Calculated properties

rev-vdW-DF2 gives CHCHC(CCH)CHC on the (10-15) surface of ruthenium a shortest C–Ru bond length between adsorbate and surface of 1.99 Å and a r_max(C–C), adsorbate-internal bonds of 1.47 Å.